Simulation summary

Within RPBE ΔSCF on r2SCAN+rVV10 geometries, an O atom (bonded to C, and to Ir of the surface; accepting an H bond from O) of intact adsorbed acetylacetone (enol) on clean Ir(111) (adsorbate coverage of 0.98 per nm²) (remark: not checked against measurements) is found to have a core-level O 1s binding-energy shift (relative to O bonded to C in gaseous Hacac, after adding the adsorbate-free surface's work function) of -1.38 eV.
the polar dissociation of gaseous Rh(O2CH)3 under electron impact (negative ion: Rh(O2CH)2⁻, positive ion: rearranged O2CH⁺) was studied in B2GP-PLYP-D3(BJ)//ωB97X-D3(BJ) (remark: not checked against measurements), where its 0 K thermochemical limit for the reaction equals 8.46 eV.
Within r2SCAN, an In atom (with a share of the trapped electrons; neighbours O at 2.10, 2.19, 2.20 and 2.37 Å; nearest metal In at 2.96 Å; 2.75 Å from the defect) at interstitial H (charge -1; as a hydroxyl; nearest metals In at 2.7 Å, In at 2.8 Å, In at 2.8 Å, Ga at 2.9 Å and Zn at 3.3 Å) in amorphous phase of In-Ga-Zn-O with 3:1:2 cation stoichiometry (remark: not checked against measurements; a learned potential made the glass; it may ionize in a larger cell; metals trap two of the electrons, and in HSE06 such forms are almost never as stable as charge +1; without the cell's charged background, about 0.2 eV higher per unit of positive charge; with the core hole its sign may differ) is found to have an initial-state In 1s core-level binding energy shift relative to the In average in the defect-free film of 0.18 eV and an initial-state chemical shift of the In 1s XPS binding energy from the same atom's defect-free value of 0.42 eV.
the reaction Al(CH3CH(CH2)CH3)* → Al* + CH3CH(CH2)CH3* on Al-terminated γ-TiAl(110) was studied in optB88-vdW//rev-vdW-DF2 (remark: this method puts whole depositions too far uphill), where its ΔE of reaction with adsorbates at infinite separation equals 1.06 eV.
Within HSE06, wurtzite-type ZnO containing 4.17 at.% substitutional sulfur on an anion basis (fully relaxed Zn48O46S2 supercell) (remark: the same calculation in r2SCAN+rVV10 missed its lab check) is found to have an ε∞ perpendicular to c of 3.82 and an ε∞ parallel to c of 3.91.
Within r2SCAN+rVV10, wurtzite GaN alloyed with Y at 8.33% of the cation sites (cell and ions relaxed to zero stress, single Ga44Y4N48 SQS cell) is found to have a mean BEC of Ga perpendicular to c of 2.65 e, a mean c-axis Born effective charge of Ga of 2.78 e, a mean BEC of Y perpendicular to c of 3.21 e, a mean c-axis Born effective charge of Y of 3.47 e, a mean BEC of N perpendicular to c of -2.70 e and a mean c-axis Born effective charge of N of -2.83 e.
a free-standing wurtzite (P6_3mc) ZnO(11-20) slab with 10 cation layers (29 Å² surface cell, 3 H2O added to each of the top and bottom faces) was studied in r2SCAN+rVV10 (remark: not checked against measurements), where its mean cation–anion bond length in cation layer 1 (numbered from the surface, average of the two faces) equals 1.968 Å, its mean cation–anion bond length in cation layer 2 (numbered from the surface, average of the two faces) equals 1.969 Å, its mean cation–anion bond length in cation layer 3 (numbered from the surface, average of the two faces) equals 1.970 Å, its mean cation–anion bond length in cation layer 4 (numbered from the surface, average of the two faces) equals 1.969 Å and its mean cation–anion bond length in cation layer 5 (numbered from the surface, average of the two faces) equals 1.969 Å.
An N atom (in C6H18N3Zr; bonded to 2 C and Zr) of reacted Zr(NMe2)4 (split into C6H18N3Zr (on Hf and O) and C2H7N (with H from the slab, with no bond to the surface)) on monoclinic HfO2(-111) hydroxylated to 2.3 bridged and 2.3 terminal OH groups/nm² (adsorbate coverage of 0.76 per nm²) was studied in r2SCAN on r2SCAN+rVV10 geometries (remark: other products may be lower), where its initial-state Bader charge of N (no core hole) equals -1.30 e, its atoms-in-molecules (AIM) charge on N with the core vacancy present and its charge counted equals -1.21 e and its adsorbate's uptake of Bader electrons in response to core ionisation (overstates the charge transfer) equals 0.22.
Within DD-PBE0 on HSE06 geometries, an indium–silicon defect pair (In(Si)–Si(i)) in Si-I (charge 0, spin 1/2, about Cs symmetry, nucleus: Si with 6 Si at 2.46 to 2.80 Å and 1 In at 2.52 Å, part of the defect and with the most spin) (remark: probably depends on the cell's size) is found to have a spin density integrated over the atom's Voronoi cell of 0.137 electrons.
the transition state of the gas-phase ligand exchange Mo(CH2CHCH2)Cp(CO)2 + AlCl3 → MoCpCl(CO)2 + Al(CH2CHCH2)Cl2 (step 1 of 2 on the singlet surface) was studied in ωB97X-D3(BJ), where its magnitude of ν_imag equals 142 cm-1 and its Hirshfeld fragment charge (first reactant) equals 0.43 e.
The iridium interstitial in alpha-Al2O3 (R-3c) (spin state with total moment 0 μB for defect charge +3 and 1 μB for defect charge +2, metastable form of the defect at charge +3) was studied in r2SCAN (remark: the same atoms are lower as another defect; such values missed their lab check), where its Franck–Condon shift dFC in charge state +3, from the geometry of charge state +2 equals 1.87 eV, its S (q = +3, from the q = +2 geometry) equals 26, its effective phonon frequency ħΩ for charge state +3 in the +3/+2 configuration coordinate diagram equals 66 meV, its Franck–Condon shift dFC in charge state +2, from the geometry of charge state +3 equals 1.87 eV, its S (q = +2, from the q = +3 geometry) equals 28 and its effective phonon frequency ħΩ for charge state +2 in the +3/+2 configuration coordinate diagram equals 60 meV.
A Ga atom (neighbours O at 1.81, 1.85 and 1.85 Å; nearest metal In at 2.83 Å; 2.79 Å from the defect) with the most spin in its sphere at an O vacancy holding one H (charge 0; as H on metal; the missing O was bonded to 2 Ga and 1 Zn; nearest metals Ga at 1.7 Å, Zn at 2.0 Å, Ga at 2.8 Å, Ga at 3.3 Å and Ga at 3.3 Å) in amorphous In-Ga-Zn oxide (In:Ga:Zn = 1:3:2) was studied in LAK on r2SCAN geometries (remark: a learned potential made the glass; it may ionize in a larger cell; this form is never the stable one in HSE06), where its s-projected atomic spin population (PAW sphere) equals 0.102 electrons, its atomic p spin population (PAW sphere) equals 0.095 electrons and its d-orbital spin population in the atom's PAW sphere equals 0.007 electrons.